ωB97X-D3(BJ) predicts that gaseous HfCp2(OMe)⁺ (singlet, cation of: bis(cyclopentadienyl)(methoxo)hafnium) has a charge on the Hf atom from Hirshfeld population analysis (HPA) of 0.77 e, a least positive Hirshfeld charge on one cyclopentadienyl ligand of 0.17 e, a most positive Hirshfeld charge on one cyclopentadienyl ligand of 0.18 e and a Hirshfeld fragment charge of CH3O of -0.12 e.

ωB97X-D3(BJ) predicts that gaseous HfClBr3⁻ (doublet, anion of: tribromochlorohafnium) has a charge on the Hf atom from Hirshfeld population analysis (HPA) of 0.30 e, a charge on the Cl atom from Hirshfeld population analysis (HPA) of -0.32 e, a Hirshfeld (stockholder) charge of each Br atom of -0.33 e, a Hirshfeld N_α − N_β for the Hf atom of 0.83, a Hirshfeld N_α − N_β for the Cl atom of 0.04 and a per-atom Br Hirshfeld spin population of 0.04.

ωB97X-D3(BJ) gives gaseous HfCpBr3 (name: tribromo(cyclopentadienyl)hafnium) a charge on the Hf atom from Hirshfeld population analysis (HPA) of 0.49 e, a Cp ligand charge (Hirshfeld) of 0.08 e and a Hirshfeld (stockholder) charge of each Br atom of -0.19 e.

ωB97X-D3(BJ) predicts that gaseous Hf(SH)3 (name: tris(sulfanyl)hafnium) has a charge on the Hf atom from Hirshfeld population analysis (HPA) of 0.47 e, a stockholder (Hirshfeld) charge on each SH fragment of -0.16 e, a Hirshfeld N_α − N_β for the Hf atom of 0.92, a lowest Hirshfeld spin population on one sulfanyl ligand of 0.02 and a highest Hirshfeld spin population on one sulfanyl ligand of 0.05.

ωB97X-D3(BJ) gives gaseous Hf(SH)4⁺ (doublet, cation of: tetrakis(sulfanyl)hafnium) a charge on the Hf atom from Hirshfeld population analysis (HPA) of 0.67 e, a least positive Hirshfeld charge on one sulfanyl ligand of -0.01 e, a most positive Hirshfeld charge on one sulfanyl ligand of 0.17 e, a Hirshfeld N_α − N_β for the Hf atom of -0.02, a lowest Hirshfeld spin population on one sulfanyl ligand of 0.01 and a highest Hirshfeld spin population on one sulfanyl ligand of 0.50.

ωB97X-D3(BJ) predicts that gaseous HfPhCl3⁻ (doublet, anion of: trichloro(phenyl)hafnium) has a charge on the Hf atom from Hirshfeld population analysis (HPA) of 0.42 e, a Hirshfeld charge on the phenyl ligand of -0.46 e, a minimum Hirshfeld charge on a single Cl atom of -0.34 e, a most positive stockholder (Hirshfeld) charge of any Cl atom of -0.31 e, a Hirshfeld N_α − N_β for the Hf atom of 0.80 and a Hirshfeld spin population on the phenyl ligand of 0.09.

ωB97X-D3(BJ) predicts that gaseous HfCpBr3⁻ (doublet, anion of: tribromo(cyclopentadienyl)hafnium) has a charge on the Hf atom from Hirshfeld population analysis (HPA) of 0.36 e, a Cp ligand charge (Hirshfeld) of -0.32 e, a minimum Hirshfeld charge on a single Br atom of -0.36 e, a most positive stockholder (Hirshfeld) charge of any Br atom of -0.32 e, a Hirshfeld N_α − N_β for the Hf atom of 0.58 and a Hirshfeld spin on Cp of 0.27.

ωB97X-D3(BJ) gives gaseous Hf(SH)2 (name: bis(sulfanyl)hafnium) a charge on the Hf atom from Hirshfeld population analysis (HPA) of 0.35 e and a stockholder (Hirshfeld) charge on each SH fragment of -0.18 e.

ωB97X-D3(BJ) gives gaseous HfMe(OMe)⁺ (doublet, cation of: methoxo(methyl)hafnium) a charge on the Hf atom from Hirshfeld population analysis (HPA) of 1.07 e, a Hirshfeld charge of the methyl ligand of -0.06 e, a Hirshfeld fragment charge of CH3O of -0.01 e, a Hirshfeld N_α − N_β for the Hf atom of 0.96, a Hirshfeld spin population on the methyl ligand of 0.03 and a sum of Hirshfeld atomic spin populations over the methoxo ligand of 0.01.

ωB97X-D3(BJ) gives gaseous HfCp2H2⁺ (doublet, rearranged, cation of: bis(cyclopentadienyl)dihydridohafnium) a charge on the Hf atom from Hirshfeld population analysis (HPA) of 0.57 e and a Hirshfeld N_α − N_β for the Hf atom of 0.65.

ωB97X-D3(BJ) predicts that gaseous HfCl3(OEt)⁺ (doublet, cation of: trichloro(ethoxo)hafnium) has a charge on the Hf atom from Hirshfeld population analysis (HPA) of 0.81 e, a Hirshfeld (stockholder) charge of each Cl atom of -0.09 e, an ethoxide ligand charge (Hirshfeld) of 0.45 e, a Hirshfeld N_α − N_β for the Hf atom of 0.01, a per-atom Cl Hirshfeld spin population of 0.00 and a Hirshfeld spin population ρ_s(OEt) of 0.95.

ωB97X-D3(BJ) predicts that gaseous HfCl2(OEt) (name: dichloro(ethoxo)hafnium) has a charge on the Hf atom from Hirshfeld population analysis (HPA) of 0.61 e, a Hirshfeld (stockholder) charge of each Cl atom of -0.23 e, an ethoxide ligand charge (Hirshfeld) of -0.15 e, a Hirshfeld N_α − N_β for the Hf atom of 0.94, a per-atom Cl Hirshfeld spin population of 0.02 and a Hirshfeld spin population ρ_s(OEt) of 0.02.

ωB97X-D3(BJ) predicts that gaseous HfCp2Br (name: bromobis(cyclopentadienyl)hafnium) has a charge on the Hf atom from Hirshfeld population analysis (HPA) of 0.38 e, a Hirshfeld charge of each Cp ring of -0.05 e, a charge on the Br atom from Hirshfeld population analysis (HPA) of -0.28 e, a Hirshfeld N_α − N_β for the Hf atom of 0.73, a Hirshfeld spin population on each cyclopentadienyl ligand of 0.13 and a Hirshfeld N_α − N_β for the Br atom of 0.01.

ωB97X-D3(BJ) predicts that gaseous HfCp⁺ (singlet, cation of: (cyclopentadienyl)hafnium) (remark: a ground state's spin is unsure) has a charge on the Hf atom from Hirshfeld population analysis (HPA) of 0.81 e and a Cp ligand charge (Hirshfeld) of 0.19 e.

ωB97X-D3(BJ) predicts that gaseous HfI4⁻ (doublet, anion of: hafnium tetraiodide) has a charge on the Hf atom from Hirshfeld population analysis (HPA) of 0.21 e, a Hirshfeld (stockholder) charge of each I atom of -0.30 e, a Hirshfeld N_α − N_β for the Hf atom of 0.79 and a per-atom I Hirshfeld spin population of 0.05.

ωB97X-D3(BJ) gives gaseous HfCpMe3 (name: (cyclopentadienyl)trimethylhafnium) a charge on the Hf atom from Hirshfeld population analysis (HPA) of 0.66 e, a Cp ligand charge (Hirshfeld) of -0.01 e and a Hirshfeld charge on each CH3 ligand of -0.22 e.